{"formula": "Si (silicon)", "case": "Ru interstitial, charge +1, spin 1/2, about D2d symmetry, nucleus: Si with 4 Si at 2.33 to 2.36 Å, 4.8 Å from the atom with the most spin, mean of 4 alike", "xc": "PBEsol on HSE06 geometries", "net spin on the atom (in its Voronoi cell) [electrons]": 0.003}